Relaxed structures from a DFT study of SiH3CH3 adsorbed on Ni/Si-terminated NiSi(111) precovered with 1.9 (EtCp) per nm²

They can include metastable forms and reference structures, such as a clean host or a free molecule. Learned potentials proposed many of the starting structures, and made any amorphous part.

A slab (C22H33Ni56Si65), relaxed in rev-vdW-DF2 with the first 68 atoms held:
176
Lattice="12.7812 0 0 -2.3901 12.0786 0 0 0 27.5" pbc="T T F"
Si 12.391 1.375 6
Si 5.402 4.395 6
Si 11.195 7.415 6
Si 4.207 10.434 6
Ni 7.761 0.351 6.214
Ni 0.773 3.371 6.214
Ni 6.566 6.391 6.214
Ni -0.422 9.41 6.214
Si 2.795 2.331 6.349
Si 8.588 5.351 6.349
Si 1.6 8.37 6.349
Si 7.393 11.39 6.349
Si 8.068 2.721 6.425
Si 1.08 5.741 6.425
Si 6.873 8.76 6.425
Si -0.115 11.78 6.425
Ni 10.09 1.681 6.56
Ni 3.102 4.701 6.56
Ni 8.895 7.721 6.56
Ni 1.907 10.74 6.56
Si 5.46 0.657 6.774
Si 11.253 3.677 6.774
Si 4.265 6.697 6.774
Si 10.058 9.716 6.774
Ni 4.741 2.824 7.511
Ni 10.534 5.844 7.511
Ni 3.546 8.863 7.511
Ni 9.339 11.883 7.511
Ni 1.213 1.257 7.78
Ni 7.007 4.277 7.78
Ni 0.018 7.296 7.78
Ni 5.811 10.316 7.78
Si 7.483 0.404 8.517
Si 0.494 3.424 8.517
Si 6.288 6.443 8.517
Si -0.701 9.463 8.517
Ni 8.646 2.4 8.731
Ni 1.658 5.42 8.731
Ni 7.451 8.439 8.731
Ni 0.463 11.459 8.731
Si 10.668 1.36 8.866
Si 3.16 1.75 8.942
Si 3.68 4.379 8.866
Si 8.953 4.77 8.942
Si 9.473 7.399 8.866
Si 1.965 7.789 8.942
Si 2.485 10.419 8.866
Si 7.758 10.809 8.942
Ni 5.182 0.71 9.077
Ni 10.975 3.73 9.077
Ni 3.987 6.749 9.077
Ni 9.78 9.769 9.077
Si 6.345 2.706 9.291
Si -0.643 5.725 9.291
Si 5.15 8.745 9.291
Si -1.838 11.765 9.291
Ni -0.167 1.853 10.028
Ni 5.627 4.873 10.028
Ni -1.362 7.892 10.028
Ni 4.432 10.912 10.028
Ni 9.087 0.286 10.296
Ni 2.099 3.305 10.296
Ni 7.892 6.325 10.296
Ni 0.903 9.345 10.296
Si 8.368 2.453 11.033
Si 1.38 5.472 11.033
Si 7.173 8.492 11.033
Si 0.185 11.512 11.033
Ni 3.739 1.421 11.201
Ni 9.542 4.465 11.273
Ni 2.543 7.502 11.261
Ni 8.343 10.511 11.252
Si 5.749 0.374 11.401
Si 11.564 3.388 11.411
Si 4.547 6.421 11.4
Si 9.831 6.834 11.422
Si 10.339 9.442 11.408
Si 2.859 9.834 11.443
Si 11.042 0.772 11.47
Si 4.047 3.777 11.463
Ni 6.076 2.721 11.577
Ni -0.932 5.746 11.56
Ni 4.886 8.773 11.577
Ni -2.1 11.798 11.591
Si 7.255 4.736 11.726
Si 6.077 10.777 11.732
Si 1.459 1.736 11.842
Si 0.269 7.737 11.782
Ni 7.644 0.892 12.603
Ni 0.733 3.9 12.586
Ni 6.428 6.939 12.608
Ni -0.541 9.927 12.607
Ni 9.949 2.337 12.83
Ni 2.971 5.369 12.803
Ni 8.725 8.374 12.809
Ni 1.754 11.384 12.795
Si 3.534 1.387 13.56
Si 9.13 4.377 13.65
Ni 10.272 6.412 13.62
Ni 11.576 0.426 13.701
Ni 4.651 3.414 13.687
Si 2.231 7.417 13.662
Ni 3.39 9.441 13.66
Si 8.012 10.449 13.651
Ni 6.854 4.719 13.87
Si -0.563 5.338 13.94
Ni 5.68 10.754 13.871
Si 6.803 2.517 14.028
Si 11.879 2.825 13.974
Ni -0.105 7.588 13.959
Si 5.54 8.553 14.028
Si 10.649 8.685 13.981
Si -1.498 11.545 14.009
Si 3.643 11.747 14.041
Si 4.838 5.73 14.071
Si 9.315 0.639 14.238
Ni 1.153 1.768 14.163
Si 2.469 3.67 14.179
Si 8.074 6.709 14.245
Si 1.142 9.696 14.213
H 1.731 1.151 15.413
C 7.132 1.671 15.744
C -1.098 10.671 15.717
C 6.195 0.436 15.837
C 5.896 7.734 15.757
C 10.812 9.387 15.781
C 4.989 6.481 15.872
C 0.36 10.161 15.931
C 8.562 1.099 15.975
C 7.337 7.19 15.982
H 5.208 0.674 16.267
H 3.992 6.695 16.289
H 9.832 9.553 16.258
H 9.224 1.81 16.496
Si 1.005 2.449 16.45
H 6.892 2.399 16.541
H 0.381 3.821 16.485
H 7.991 7.925 16.48
C -1.087 8.379 16.467
H 5.651 8.468 16.546
H 0.996 10.874 16.482
H -1.373 11.363 16.535
H 8.998 4.917 16.637
H 2.235 8.264 16.619
C 0.19 8.825 16.607
H 7.746 10.79 16.583
C 4.622 11.521 16.61
C 5.825 5.522 16.668
H 0.937 6.095 16.739
C 5.925 11.883 16.711
C 7.119 5.91 16.754
H -1.45 7.407 16.804
H 4.211 10.583 16.993
H 0.014 1.551 17.134
H 3.381 3.01 17.077
H 5.433 4.584 17.069
C 1.348 8.158 17.277
C 8.245 5.177 17.41
C 7.027 11.111 17.366
C 2.552 2.459 17.547
C 1.141 6.692 17.642
H 2.895 1.43 17.741
H 7.874 4.224 17.822
H 6.614 10.19 17.811
H 10.68 0.71 17.982
H 2.037 6.278 18.128
H 9.348 6.931 18.121
H 1.599 8.751 18.179
H 0.293 6.561 18.331
C 7.795 11.912 18.424
H 2.322 2.931 18.514
C 8.94 5.987 18.513
H 9.774 5.418 18.948
H 8.576 11.291 18.887
H 9.511 0.185 19.22
H 8.235 6.237 19.32

A slab (C22H33Ni56Si65), relaxed in rev-vdW-DF2 with the first 68 atoms held:
176
Lattice="12.7812 0 0 -2.3901 12.0786 0 0 0 27.5" pbc="T T F"
Si 12.391 1.375 6
Si 5.402 4.395 6
Si 11.195 7.415 6
Si 4.207 10.434 6
Ni 7.761 0.351 6.214
Ni 0.773 3.371 6.214
Ni 6.566 6.391 6.214
Ni -0.422 9.41 6.214
Si 2.795 2.331 6.349
Si 8.588 5.351 6.349
Si 1.6 8.37 6.349
Si 7.393 11.39 6.349
Si 8.068 2.721 6.425
Si 1.08 5.741 6.425
Si 6.873 8.76 6.425
Si -0.115 11.78 6.425
Ni 10.09 1.681 6.56
Ni 3.102 4.701 6.56
Ni 8.895 7.721 6.56
Ni 1.907 10.74 6.56
Si 5.46 0.657 6.774
Si 11.253 3.677 6.774
Si 4.265 6.697 6.774
Si 10.058 9.716 6.774
Ni 4.741 2.824 7.511
Ni 10.534 5.844 7.511
Ni 3.546 8.863 7.511
Ni 9.339 11.883 7.511
Ni 1.213 1.257 7.78
Ni 7.007 4.277 7.78
Ni 0.018 7.296 7.78
Ni 5.811 10.316 7.78
Si 7.483 0.404 8.517
Si 0.494 3.424 8.517
Si 6.288 6.443 8.517
Si -0.701 9.463 8.517
Ni 8.646 2.4 8.731
Ni 1.658 5.42 8.731
Ni 7.451 8.439 8.731
Ni 0.463 11.459 8.731
Si 10.668 1.36 8.866
Si 3.16 1.75 8.942
Si 3.68 4.379 8.866
Si 8.953 4.77 8.942
Si 9.473 7.399 8.866
Si 1.965 7.789 8.942
Si 2.485 10.419 8.866
Si 7.758 10.809 8.942
Ni 5.182 0.71 9.077
Ni 10.975 3.73 9.077
Ni 3.987 6.749 9.077
Ni 9.78 9.769 9.077
Si 6.345 2.706 9.291
Si -0.643 5.725 9.291
Si 5.15 8.745 9.291
Si -1.838 11.765 9.291
Ni -0.167 1.853 10.028
Ni 5.627 4.873 10.028
Ni -1.362 7.892 10.028
Ni 4.432 10.912 10.028
Ni 9.087 0.286 10.296
Ni 2.099 3.305 10.296
Ni 7.892 6.325 10.296
Ni 0.903 9.345 10.296
Si 8.368 2.453 11.033
Si 1.38 5.472 11.033
Si 7.173 8.492 11.033
Si 0.185 11.512 11.033
Ni 8.342 10.501 11.245
Ni 3.734 1.432 11.255
Ni 9.535 4.464 11.272
Ni 2.546 7.494 11.262
Si 5.729 0.356 11.422
Si 11.547 3.376 11.417
Si 4.529 6.398 11.418
Si 9.83 6.835 11.426
Si 10.341 9.439 11.418
Si 2.861 9.82 11.444
Si 11.045 0.76 11.5
Si 4.052 3.777 11.452
Ni 6.082 2.708 11.566
Ni -0.935 5.748 11.565
Ni 4.886 8.757 11.574
Ni -2.099 11.79 11.603
Si 7.251 4.731 11.728
Si 6.077 10.768 11.728
Si 1.444 1.731 11.765
Si 0.274 7.735 11.759
Ni 0.698 3.907 12.543
Ni 7.639 0.872 12.594
Ni 6.424 6.921 12.603
Ni -0.532 9.912 12.605
Ni 9.942 2.342 12.826
Ni 2.955 5.31 12.832
Ni 8.729 8.378 12.815
Ni 1.741 11.334 12.819
Si 9.132 4.374 13.65
Ni 10.262 6.418 13.629
Si 8.017 10.452 13.645
Ni 11.599 0.426 13.733
Si 3.403 1.278 13.662
Ni 4.619 3.337 13.663
Si 2.216 7.363 13.669
Ni 3.384 9.397 13.656
Ni 1.069 1.727 13.948
Ni 6.846 4.685 13.873
Si -0.591 5.308 13.943
Ni -0.131 7.546 13.912
Ni 5.68 10.731 13.864
Si 6.784 2.479 14.022
Si 11.877 2.812 14.028
Si 5.538 8.529 14.03
Si 10.658 8.697 14.004
Si -1.363 11.588 14.038
Si 3.638 11.707 14.041
Si 2.411 3.515 14.132
Si 4.825 5.68 14.052
Si 9.328 0.628 14.217
Si 8.066 6.697 14.236
Si 1.135 9.606 14.23
C 7.136 1.635 15.736
C -1.047 10.682 15.729
C 6.21 0.392 15.838
C 5.883 7.689 15.753
C 10.794 9.448 15.8
C 4.982 6.428 15.853
C 8.573 1.078 15.953
C 7.327 7.15 15.976
C 0.378 10.093 15.956
H 9.801 9.683 16.215
H 5.227 0.62 16.281
H 1.876 4.801 16.329
H 3.989 6.632 16.282
H 9.231 1.794 16.473
H 6.897 2.361 16.535
H 7.977 7.879 16.489
H 7.605 10.529 16.469
H 1.047 10.798 16.477
H -1.282 11.396 16.542
H 9.042 4.942 16.647
C 5.826 5.457 16.626
H 1.978 7.776 16.629
C -1.185 8.446 16.578
H 5.629 8.411 16.55
C 4.658 11.482 16.598
C 7.117 5.855 16.724
C 0.116 8.804 16.696
C 5.958 11.856 16.685
H 12.14 3.158 17.018
H 5.437 4.511 17.013
H 11.18 7.506 16.95
H 4.261 10.538 16.981
C 7.08 11.066 17.289
H 11.025 0.519 17.358
C 8.243 5.132 17.392
C 1.202 8.035 17.376
Si 1.566 4.113 17.631
H 2.321 2.824 17.666
H 7.894 4.147 17.742
H -0.832 4.783 17.717
H 0.792 7.082 17.747
C -0.282 3.835 17.809
H 6.661 10.285 17.945
C 8.115 11.907 18.041
H 9.231 6.895 18.242
H 2.319 9.741 18.177
C 1.867 8.801 18.527
H 8.878 11.261 18.501
C 8.844 5.918 18.568
H 2.08 4.989 18.733
H 10.036 0.424 18.84
H -0.518 3.387 18.785
H 9.677 5.361 19.022
H 2.663 8.195 18.984
H 8.087 6.099 19.345
H 1.135 9.052 19.309

A slab (C22H33Ni56Si65), relaxed in rev-vdW-DF2 with the first 68 atoms held:
176
Lattice="12.7812 0 0 -2.3901 12.0786 0 0 0 27.5" pbc="T T F"
Si 12.391 1.375 6
Si 5.402 4.395 6
Si 11.195 7.415 6
Si 4.207 10.434 6
Ni 7.761 0.351 6.214
Ni 0.773 3.371 6.214
Ni 6.566 6.391 6.214
Ni -0.422 9.41 6.214
Si 2.795 2.331 6.349
Si 8.588 5.351 6.349
Si 1.6 8.37 6.349
Si 7.393 11.39 6.349
Si 8.068 2.721 6.425
Si 1.08 5.741 6.425
Si 6.873 8.76 6.425
Si -0.115 11.78 6.425
Ni 10.09 1.681 6.56
Ni 3.102 4.701 6.56
Ni 8.895 7.721 6.56
Ni 1.907 10.74 6.56
Si 5.46 0.657 6.774
Si 11.253 3.677 6.774
Si 4.265 6.697 6.774
Si 10.058 9.716 6.774
Ni 4.741 2.824 7.511
Ni 10.534 5.844 7.511
Ni 3.546 8.863 7.511
Ni 9.339 11.883 7.511
Ni 1.213 1.257 7.78
Ni 7.007 4.277 7.78
Ni 0.018 7.296 7.78
Ni 5.811 10.316 7.78
Si 7.483 0.404 8.517
Si 0.494 3.424 8.517
Si 6.288 6.443 8.517
Si -0.701 9.463 8.517
Ni 8.646 2.4 8.731
Ni 1.658 5.42 8.731
Ni 7.451 8.439 8.731
Ni 0.463 11.459 8.731
Si 10.668 1.36 8.866
Si 3.16 1.75 8.942
Si 3.68 4.379 8.866
Si 8.953 4.77 8.942
Si 9.473 7.399 8.866
Si 1.965 7.789 8.942
Si 2.485 10.419 8.866
Si 7.758 10.809 8.942
Ni 5.182 0.71 9.077
Ni 10.975 3.73 9.077
Ni 3.987 6.749 9.077
Ni 9.78 9.769 9.077
Si 6.345 2.706 9.291
Si -0.643 5.725 9.291
Si 5.15 8.745 9.291
Si -1.838 11.765 9.291
Ni -0.167 1.853 10.028
Ni 5.627 4.873 10.028
Ni -1.362 7.892 10.028
Ni 4.432 10.912 10.028
Ni 9.087 0.286 10.296
Ni 2.099 3.305 10.296
Ni 7.892 6.325 10.296
Ni 0.903 9.345 10.296
Si 8.368 2.453 11.033
Si 1.38 5.472 11.033
Si 7.173 8.492 11.033
Si 0.185 11.512 11.033
Ni 3.739 1.422 11.201
Ni 9.542 4.465 11.273
Ni 2.543 7.502 11.261
Ni 8.344 10.511 11.252
Si 5.749 0.374 11.401
Si 11.564 3.388 11.411
Si 4.547 6.422 11.4
Si 9.831 6.834 11.422
Si 10.34 9.442 11.407
Si 2.859 9.835 11.443
Si 11.042 0.772 11.47
Si 4.047 3.777 11.463
Ni 6.076 2.722 11.577
Ni -0.933 5.746 11.56
Ni 4.886 8.774 11.577
Ni -2.1 11.799 11.591
Si 7.255 4.736 11.727
Si 6.078 10.777 11.73
Si 1.459 1.736 11.843
Si 0.269 7.737 11.784
Ni 7.644 0.893 12.603
Ni 0.733 3.901 12.586
Ni 6.428 6.94 12.608
Ni -0.541 9.928 12.608
Ni 9.949 2.337 12.83
Ni 2.972 5.37 12.802
Ni 8.726 8.375 12.808
Ni 1.755 11.385 12.794
Si 3.535 1.387 13.561
Ni 10.273 6.414 13.62
Si 8.012 10.449 13.65
Ni 11.577 0.427 13.702
Ni 4.654 3.414 13.687
Si 9.132 4.378 13.65
Si 2.231 7.419 13.663
Ni 3.39 9.443 13.66
Ni 6.856 4.72 13.871
Si -0.561 5.34 13.938
Ni 5.678 10.753 13.868
Si 6.806 2.518 14.03
Si 11.879 2.826 13.974
Ni -0.103 7.591 13.963
Si 5.538 8.553 14.027
Si 10.65 8.687 13.98
Si -1.496 11.548 14.01
Si 3.642 11.749 14.041
Si 4.839 5.73 14.071
Si 9.315 0.636 14.237
Ni 1.155 1.77 14.165
Si 2.471 3.671 14.176
Si 8.074 6.711 14.245
Si 1.143 9.698 14.213
H 1.731 1.159 15.419
C 7.135 1.67 15.745
C -1.098 10.673 15.716
C 6.193 0.439 15.838
C 5.894 7.736 15.756
C 10.813 9.389 15.78
C 4.99 6.48 15.873
C 0.36 10.165 15.931
C 8.563 1.093 15.975
C 7.337 7.194 15.981
H 5.206 0.681 16.265
H 3.993 6.692 16.29
H 9.834 9.553 16.259
Si 1.018 2.47 16.448
H 9.227 1.8 16.497
H 6.899 2.4 16.542
H 0.386 3.84 16.471
H 7.99 7.931 16.477
C -1.084 8.38 16.463
H 5.648 8.469 16.546
H 0.997 10.878 16.483
H -1.374 11.366 16.535
H 9.005 4.928 16.643
H 2.24 8.276 16.623
C 0.192 8.829 16.605
H 7.701 10.723 16.552
C 4.616 11.521 16.612
C 5.829 5.524 16.669
H 0.954 6.101 16.736
C 5.921 11.876 16.71
C 7.122 5.916 16.756
H -1.446 7.407 16.799
H 4.201 10.584 16.993
H 0.031 1.576 17.144
H 3.391 3.05 17.067
H 5.439 4.586 17.072
C 1.351 8.165 17.278
C 7.021 11.088 17.35
C 8.25 5.189 17.415
C 2.566 2.498 17.542
C 1.149 6.698 17.64
H 2.916 1.473 17.746
H 7.882 4.236 17.83
H 6.594 10.193 17.832
H 10.755 0.654 17.872
H 2.044 6.288 18.132
H 9.35 6.948 18.117
H 1.596 8.758 18.181
H 0.297 6.562 18.324
C 7.853 11.889 18.358
H 2.334 2.979 18.505
C 8.942 6.006 18.514
H 8.626 11.252 18.813
H 9.777 5.44 18.952
H 9.61 0.212 19.165
H 8.237 6.259 19.32

A slab (C22H33Ni56Si65), relaxed in rev-vdW-DF2 with the first 68 atoms held:
176
Lattice="12.7812 0 0 -2.3901 12.0786 0 0 0 27.5" pbc="T T F"
Si 12.391 1.375 6
Si 5.402 4.395 6
Si 11.195 7.415 6
Si 4.207 10.434 6
Ni 7.761 0.351 6.214
Ni 0.773 3.371 6.214
Ni 6.566 6.391 6.214
Ni -0.422 9.41 6.214
Si 2.795 2.331 6.349
Si 8.588 5.351 6.349
Si 1.6 8.37 6.349
Si 7.393 11.39 6.349
Si 8.068 2.721 6.425
Si 1.08 5.741 6.425
Si 6.873 8.76 6.425
Si -0.115 11.78 6.425
Ni 10.09 1.681 6.56
Ni 3.102 4.701 6.56
Ni 8.895 7.721 6.56
Ni 1.907 10.74 6.56
Si 5.46 0.657 6.774
Si 11.253 3.677 6.774
Si 4.265 6.697 6.774
Si 10.058 9.716 6.774
Ni 4.741 2.824 7.511
Ni 10.534 5.844 7.511
Ni 3.546 8.863 7.511
Ni 9.339 11.883 7.511
Ni 1.213 1.257 7.78
Ni 7.007 4.277 7.78
Ni 0.018 7.296 7.78
Ni 5.811 10.316 7.78
Si 7.483 0.404 8.517
Si 0.494 3.424 8.517
Si 6.288 6.443 8.517
Si -0.701 9.463 8.517
Ni 8.646 2.4 8.731
Ni 1.658 5.42 8.731
Ni 7.451 8.439 8.731
Ni 0.463 11.459 8.731
Si 10.668 1.36 8.866
Si 3.16 1.75 8.942
Si 3.68 4.379 8.866
Si 8.953 4.77 8.942
Si 9.473 7.399 8.866
Si 1.965 7.789 8.942
Si 2.485 10.419 8.866
Si 7.758 10.809 8.942
Ni 5.182 0.71 9.077
Ni 10.975 3.73 9.077
Ni 3.987 6.749 9.077
Ni 9.78 9.769 9.077
Si 6.345 2.706 9.291
Si -0.643 5.725 9.291
Si 5.15 8.745 9.291
Si -1.838 11.765 9.291
Ni -0.167 1.853 10.028
Ni 5.627 4.873 10.028
Ni -1.362 7.892 10.028
Ni 4.432 10.912 10.028
Ni 9.087 0.286 10.296
Ni 2.099 3.305 10.296
Ni 7.892 6.325 10.296
Ni 0.903 9.345 10.296
Si 8.368 2.453 11.033
Si 1.38 5.472 11.033
Si 7.173 8.492 11.033
Si 0.185 11.512 11.033
Ni 3.735 1.427 11.233
Ni 8.341 10.501 11.246
Ni 9.537 4.466 11.277
Ni 2.541 7.494 11.263
Si 5.739 0.368 11.41
Si 11.547 3.376 11.414
Si 4.524 6.395 11.422
Si 9.83 6.836 11.425
Si 10.342 9.441 11.416
Si 2.86 9.825 11.434
Si 11.043 0.761 11.502
Si 4.044 3.77 11.472
Ni 6.083 2.716 11.567
Ni -0.938 5.743 11.559
Ni 4.884 8.758 11.572
Ni -2.099 11.795 11.601
Si 7.256 4.731 11.725
Si 6.077 10.77 11.726
Si 1.448 1.736 11.771
Si 0.268 7.736 11.788
Ni 0.706 3.904 12.537
Ni 7.64 0.88 12.598
Ni 6.424 6.919 12.596
Ni -0.536 9.922 12.611
Ni 9.942 2.34 12.837
Ni 2.95 5.307 12.847
Ni 8.726 8.374 12.819
Ni 1.747 11.364 12.792
Si 3.404 1.31 13.636
Ni 10.265 6.415 13.624
Ni 3.387 9.414 13.641
Si 8.019 10.452 13.648
Ni 11.595 0.428 13.738
Ni 4.619 3.351 13.681
Si 9.132 4.372 13.662
Si 2.224 7.382 13.662
Ni 6.846 4.687 13.867
Si -0.571 5.322 13.927
Ni 5.675 10.738 13.859
Ni 1.079 1.729 13.951
Si 6.784 2.484 14.033
Si 11.886 2.818 14.006
Ni -0.11 7.571 13.968
Si 5.537 8.537 14.007
Si 10.658 8.697 13.991
Si 3.634 11.723 14.028
Si 4.828 5.679 14.06
Si -1.393 11.587 14.058
Si 9.323 0.623 14.23
Si 2.402 3.539 14.225
Si 8.06 6.691 14.243
Si 1.152 9.666 14.207
C 7.127 1.627 15.745
C 5.866 7.712 15.734
C -1.041 10.665 15.741
C 6.177 0.402 15.83
C 4.967 6.453 15.849
C 10.856 9.387 15.796
C 0.409 10.141 15.937
C 8.551 1.038 15.968
C 7.307 7.18 15.975
H 5.19 0.645 16.253
H 3.965 6.665 16.252
H 9.884 9.554 16.289
H 9.211 1.733 16.51
H 6.898 2.353 16.548
H 7.955 7.926 16.463
C -1.042 8.364 16.468
H 5.607 8.444 16.521
H 7.561 10.495 16.469
H 1.062 10.846 16.478
H 2.289 8.274 16.601
C 0.238 8.805 16.606
H -1.301 11.359 16.562
C 4.593 11.473 16.596
C 5.798 5.513 16.673
H 1.039 6.08 16.749
C 5.903 11.811 16.685
H 11.128 2.61 16.846
H 9.005 4.991 16.774
C 7.086 5.918 16.773
H -1.411 7.393 16.805
H 4.169 10.539 16.976
H 5.405 4.583 17.09
H 11.419 4.958 17.285
C 1.41 8.154 17.268
C 6.994 10.982 17.292
H 0.547 3.458 17.406
H 10.943 0.41 17.536
C 8.202 5.239 17.498
C 1.236 6.689 17.645
Si 11.868 3.593 17.69
H 7.844 4.284 17.918
H 6.541 10.165 17.878
H 2.143 6.297 18.13
C 7.99 11.769 18.149
H 9.216 7.048 18.205
H 1.659 8.757 18.164
H 0.394 6.551 18.339
C 8.793 6.117 18.612
H 8.718 11.088 18.616
H 9.869 0.248 18.949
H 9.6 5.593 19.143
H 8.019 6.39 19.344
C 11.51 3.283 19.511
H 10.429 3.311 19.712
H 11.883 2.294 19.814
H -0.785 4.038 20.146

A slab (C22H33Ni56Si65), relaxed in rev-vdW-DF2 with the first 68 atoms held:
176
Lattice="12.7812 0 0 -2.3901 12.0786 0 0 0 27.5" pbc="T T F"
Si 12.391 1.375 6
Si 5.402 4.395 6
Si 11.195 7.415 6
Si 4.207 10.434 6
Ni 7.761 0.351 6.214
Ni 0.773 3.371 6.214
Ni 6.566 6.391 6.214
Ni -0.422 9.41 6.214
Si 2.795 2.331 6.349
Si 8.588 5.351 6.349
Si 1.6 8.37 6.349
Si 7.393 11.39 6.349
Si 8.068 2.721 6.425
Si 1.08 5.741 6.425
Si 6.873 8.76 6.425
Si -0.115 11.78 6.425
Ni 10.09 1.681 6.56
Ni 3.102 4.701 6.56
Ni 8.895 7.721 6.56
Ni 1.907 10.74 6.56
Si 5.46 0.657 6.774
Si 11.253 3.677 6.774
Si 4.265 6.697 6.774
Si 10.058 9.716 6.774
Ni 4.741 2.824 7.511
Ni 10.534 5.844 7.511
Ni 3.546 8.863 7.511
Ni 9.339 11.883 7.511
Ni 1.213 1.257 7.78
Ni 7.007 4.277 7.78
Ni 0.018 7.296 7.78
Ni 5.811 10.316 7.78
Si 7.483 0.404 8.517
Si 0.494 3.424 8.517
Si 6.288 6.443 8.517
Si -0.701 9.463 8.517
Ni 8.646 2.4 8.731
Ni 1.658 5.42 8.731
Ni 7.451 8.439 8.731
Ni 0.463 11.459 8.731
Si 10.668 1.36 8.866
Si 3.16 1.75 8.942
Si 3.68 4.379 8.866
Si 8.953 4.77 8.942
Si 9.473 7.399 8.866
Si 1.965 7.789 8.942
Si 2.485 10.419 8.866
Si 7.758 10.809 8.942
Ni 5.182 0.71 9.077
Ni 10.975 3.73 9.077
Ni 3.987 6.749 9.077
Ni 9.78 9.769 9.077
Si 6.345 2.706 9.291
Si -0.643 5.725 9.291
Si 5.15 8.745 9.291
Si -1.838 11.765 9.291
Ni -0.167 1.853 10.028
Ni 5.627 4.873 10.028
Ni -1.362 7.892 10.028
Ni 4.432 10.912 10.028
Ni 9.087 0.286 10.296
Ni 2.099 3.305 10.296
Ni 7.892 6.325 10.296
Ni 0.903 9.345 10.296
Si 8.368 2.453 11.033
Si 1.38 5.472 11.033
Si 7.173 8.492 11.033
Si 0.185 11.512 11.033
Ni 3.735 1.426 11.235
Ni 8.343 10.503 11.244
Ni 9.538 4.466 11.273
Ni 2.541 7.494 11.264
Si 5.737 0.365 11.413
Si 11.547 3.374 11.417
Si 4.525 6.397 11.42
Si 9.832 6.837 11.415
Si 10.347 9.448 11.408
Si 2.861 9.825 11.44
Si 11.046 0.759 11.508
Si 4.043 3.77 11.47
Ni 6.08 2.714 11.565
Ni -0.938 5.742 11.554
Ni 4.886 8.758 11.572
Ni -2.095 11.797 11.604
Si 7.253 4.73 11.727
Si 6.078 10.769 11.725
Si 1.447 1.737 11.774
Si 0.267 7.736 11.795
Ni 0.704 3.903 12.536
Ni 7.641 0.878 12.595
Ni 6.423 6.921 12.601
Ni -0.529 9.923 12.613
Ni 9.947 2.342 12.833
Ni 2.95 5.306 12.846
Ni 8.725 8.376 12.803
Ni 1.75 11.364 12.805
Si 3.412 1.315 13.64
Si 9.133 4.374 13.65
Ni 10.27 6.416 13.608
Ni 3.4 9.408 13.648
Si 8.022 10.454 13.647
Ni 11.604 0.426 13.745
Ni 4.615 3.359 13.678
Si 2.226 7.378 13.661
Ni 6.848 4.691 13.873
Si -0.567 5.321 13.917
Ni 5.684 10.735 13.86
Ni 1.077 1.727 13.953
Si 6.77 2.485 14.023
Si 11.885 2.821 14.036
Ni -0.115 7.575 13.982
Si 5.551 8.534 14.027
Si 10.652 8.709 13.96
Si 3.645 11.716 14.037
Si 4.826 5.689 14.054
Si -1.361 11.585 14.075
Si 9.327 0.63 14.224
Si 2.393 3.543 14.226
Si 8.073 6.697 14.228
Si 1.167 9.653 14.211
C 7.13 1.641 15.737
C 6.205 0.399 15.835
C 5.898 7.696 15.751
C 10.835 9.379 15.768
C -1.025 10.631 15.751
C 4.997 6.436 15.854
C 0.412 10.062 15.948
C 8.564 1.081 15.959
C 7.342 7.158 15.969
H 5.213 0.627 16.255
H 4.006 6.636 16.288
H 9.867 9.554 16.264
C -1.096 8.303 16.392
H 9.223 1.798 16.475
H 6.889 2.367 16.536
H 7.993 7.888 16.478
H 5.647 8.421 16.547
C 0.201 8.693 16.545
H 7.607 10.561 16.491
H 1.069 10.722 16.538
H 2.926 1.07 16.632
H 9.031 4.897 16.604
C 5.844 5.463 16.623
H 0.853 5.922 16.615
H 2.226 8.057 16.568
H -1.275 11.314 16.584
C 4.641 11.496 16.615
C 7.135 5.862 16.717
H 11.284 7.337 16.701
C 5.943 11.865 16.702
H 5.454 4.519 17.011
H 4.238 10.556 17.003
C 1.325 7.962 17.207
C 7.061 11.076 17.311
H 10.988 0.546 17.441
C 8.265 5.133 17.371
C 1.062 6.495 17.533
H 3.608 3.064 17.824
H 7.903 4.168 17.763
H 6.639 10.279 17.946
Si 2.988 1.711 17.979
H 1.936 6.04 18.022
H 9.339 6.889 18.124
H 1.581 8.52 18.13
C 8.074 11.914 18.099
H 0.201 6.378 18.209
H 1.591 1.884 18.483
C 8.935 5.935 18.496
H 8.836 11.266 18.558
H 5.031 0.531 18.791
H 9.974 0.407 18.902
H 9.769 5.368 18.934
C 3.998 0.646 19.155
H 1.166 11.72 19.244
H 8.216 6.165 19.297
H 4.038 1.088 20.16
